DFT results

Formula, Symmetry, Theory, Energy of mixing from Ag2TiTe3 and Ag2SiTe3 in the Cmc21 structure [meV/atom]
Ag4TiSiTe6, "Cm, monoclinic", PBEsol, -1.953